DFT results

Crystal & Space group & System & Theory & Remark & Result \\
\hline
cubic Rh & Fm$\bar{3}$m & in uniaxial strain normal to (100), lateral lattice held & r²SCAN & not checked against measurements; run without spin, though a magnetic state lies lower at the highest stress; approximate; only a few wavevectors were tested & true stress at the first instability (by a soft phonon) 34.6 GPa; engineering tensile strain at the first instability 11.6 % \\
Eu-doped tetragonal (P42/nmc) HfO$_{2}$ with Eu on 6.25% of cation sites and compensating vacancies on 1.56% of O sites & - & stress-free, one quasi-random Hf30Eu2O63 cell & r2SCAN+rVV10 & the tetragonal cell is distorted, and is tetragonal only on average & effective coordination number of Eu 7.8; mean bond length of Eu 2.366 Å; effective coordination number of Hf 6.6; mean bond length of Hf 2.134 Å; effective coordination number of O 3.4; mean bond length of O 2.145 Å \\
gas-phase reaction ZnMe(OiPr) → ZnMe + OiPr & - & - & r2SCAN-D4//PBE0-D3(BJ) & not checked against measurements & bond dissociation enthalpy at 298 K 354.5 kJ/mol \\
am-InGaZnO$_{4}$ & - & Ga atom (with a share of the trapped electrons; neighbours O at 1.84, 1.88 and 1.89 Å; nearest metal In at 2.63 Å; 2.2 Å from the defect) at an O vacancy holding one H (charge -1; as H on metal; the missing O was bonded to 1 In and 3 Ga; nearest metals Ga at 2.0 Å, Ga at 2.2 Å, Ga at 2.5 Å, In at 2.5 Å and In at 2.9 Å) & LAK ΔSCF on r2SCAN geometries & not checked against measurements; a learned potential made the glass; metals trap two of the electrons, and in HSE06 such forms are almost never as stable as charge +1; without the cell's charged background, about 0.2 eV higher per unit of positive charge & core-level Ga 2p binding-energy shift (relative to its element's mean in the defect-free film) -0.37 eV \\
hydroxylated monoclinic HfO2(001), with 7.6 bridging OH per nm² & - & reaction O-H* + Ti(OiPr)4 → O-Ti(OiPr)3* + iPrOH (first ligand exchange), 1.06 nm² cell & HSE06-D3(BJ)//r2SCAN+rVV10 & not checked against measurements & adsorption energy before reaction (negative if bound) -2.66 eV; reaction energy (from the separated reactants to the separated products) -2.21 eV; reaction energy (from the separated reactants to the separated products, at the best site found) -2.56 eV; reaction energy (from the separated reactants to the adsorbed products, before desorption) -2.78 eV; desorption energy of the gaseous product 0.58 eV \\
hexagonal MoTe$_{2}$ & - & titanium-for-molybdenum substitution & r2SCAN+rVV10 & this charge state isn't settled & Bader charge of the Ti atom (defect charge 0) 1.40 e \\
monoclinic Al$_{7}$ScN$_{8}$ & Cm & chlorine-for-nitrogen substitution, an ordered alloy, on the 2a site with 4 Al neighbours at a mean 1.94 Å & r²SCAN & - & Bader charge of the Cl atom (defect charge +2) -0.98 e; Bader charge of the Cl atom (defect charge 0) -1.10 e; Bader charge of the Cl atom (defect charge -1) -1.14 e \\
dried amorphous SiO$_{2}$ substrate with exposed, strained silicon sites and 1.4 × 10¹⁴ free OH groups per cm² & - & surface Si atom (bonded to 5 O; 2.0 Å below the adsorbate-free surface's top heavy atom) beside intact adsorbed BF3, coverage 0.69 per nm² & PBEsol ΔSCF on r2SCAN+rVV10 geometries & its lab check passed, but had no case like this; one small patch, and a learned potential made the glass; the surface is metastable, as it has a lower form; at best metastable, as a reacted form is lower & core-level Si 2p3/2 binding energy (from the vacuum level of the adsorbate-free surface, calibrated to one measured line) 109.47 eV; core-level Si 2p3/2 binding-energy shift (relative to the substrate's own line) 0.90 eV \\